Simulation summary

With PET-OMat-S (machine-learned potential), we obtain for Fe3CoPt2 (#156) an average volume per atom of 13.2 Å³/atom.